Computed values

We ran DFT (LDA) on the neutral Va_Se defect (site 1 of 3) in La8As3Se5 in R-3m (supercell size: 32 atoms) and found that its N(E) within ~0.4 eV of EF is 0.467 states/eV per atom. When the Si_C defect (site 1 of 2) in Zr5C4O in C2/m (1 in every 12 substituted) is calculated with DFT-r2SCAN, the N(E) within ~0.4 eV of EF is 0.282 states/eV per atom. We ran BEEF-vdW on the Lu_Sc defect (next to 6 Ag, 2 Bi and 6 Sc) in Sc6Ag5Bi in C2/m (1 in every 12 substituted) and found that its N(E) within ~0.4 eV of EF is 1.066 states/eV per atom. We ran GAM on Au3Ag in Cmmm (remark: doubtful) and found that its N(E) within ~0.4 eV of EF is 0.262 states/eV per atom. When Au8Sn2SiGeSb4 in C2/m is calculated with optB88-vdW, the N(E) within ~0.4 eV of EF is 0.411 states/eV per atom. We ran DFT-PBEsol on the neutral Ta_Nb defect in Ta6Nb2CN3 in P2/m (supercell size: 24 atoms) and found that its N(E) within ~0.4 eV of EF is 0.383 states/eV per atom. We ran DFT-PBEsol on a neutral Cu vacancy in SrMgCu2 in P63/mmc (32-atom cell) and found that its N(E) within ~0.4 eV of EF is 0.489 states/eV per atom. We ran HSEsol on Y2GaSnGe in Cm and found that its N(E) within ~0.4 eV of EF is 0.398 states/eV per atom and its enthalpy of mixing ΔH_mix from the Immm end members Y2GaGe2 and Y2GaSn2 is 21.40 meV atom⁻¹. When Co3Pt2NiSi3 in P3m1 is calculated with HSEsol, the N(E) within ~0.4 eV of EF is 0.278 states/eV per atom. We ran DFT-HSE06 on the neutral Pb_U defect in AuCu3-type UPb3 in Pm-3m (supercell size: 32 atoms) (remark: not the ground state) and found that its N(E) within ~0.4 eV of EF is 0.483 states/eV per atom, its spin polarization around the Fermi energy is 2.91 %, its total magnetization of the cell is 20.14 μB and its largest on-site spin moment is 2.811 μB. We ran SCAN on Bi substituting for Sn in SnGe7 in C2/m (1 in 4) and found that its N(E) within ~0.4 eV of EF is 0.147 states/eV per atom. We ran DFT-HSE06 on the neutral Va_Ge defect in LaPdZnGe2 in I-4m2 (supercell size: 25 atoms) and found that its N(E) within ~0.4 eV of EF is 0.299 states/eV per atom. When the neutral Va_La defect in LaHfGe3 in P6_3/mmc (supercell size: 30 atoms) is calculated with DFT-PBEsol, the N(E) within ~0.4 eV of EF is 0.441 states/eV per atom. When the Si_B defect (site 5 of 7) in B7N5P2 in R3m (dopant: Si, 3.57%) is calculated with DFT-PBEsol, the N(E) within ~0.4 eV of EF is 0.100 states/eV per atom. We ran DFT-PBEsol on the As_Ge defect (next to 2 Ir and 2 Ni) in La2Ni3IrGe4 in Cmm2 (1 in every 12 substituted) and found that its N(E) within ~0.4 eV of EF is 0.666 states/eV per atom. When D019 WIr3 in P63/mmc is calculated with MS2, the N(E) within ~0.4 eV of EF is 0.559 states/eV per atom. We ran DFT-HSE06 on V3SiC in Pnma and found that its N(E) within ~0.4 eV of EF is 0.420 states/eV per atom. We ran DFT-HSE06 on a neutral Zr-on-Ti antisite in ZrTiN2 in I41/amd (32-atom cell) and found that its N(E) within ~0.4 eV of EF is 0.338 states/eV per atom. When the Pb_Sn defect in LaAg4Sn in F-43m (dopant: Pb, 25%) is calculated with BEEF-vdW, the N(E) within ~0.4 eV of EF is 0.528 states/eV per atom. We ran HSE12s on the Hf_Ti defect (next to 2 Ge, 2 Mo, 3 Si and 4 Ti) in Ti5Mo5Ge3Si3 in Cm (1 in every 10 substituted) and found that its N(E) within ~0.4 eV of EF is 0.405 states/eV per atom. We ran HSE03 on Sn4Si4C3Ge5 in P1 and found that its N(E) within ~0.4 eV of EF is 0.069 states/eV per atom. When Ta2Sn3Se10 in P-1 is calculated with vdW-DF-cx, the N(E) within ~0.4 eV of EF is 0.271 states/eV per atom. We ran DFT-PBEsol on LaNiZn in P-62m and found that its N(E) within ~0.4 eV of EF is 0.670 states/eV per atom. When ScTa5Nb10C8 in P3m1 (dopant pair: middle) is calculated with r2SCAN+SOC, the N(E) within ~0.4 eV of EF is 0.437 states/eV per atom.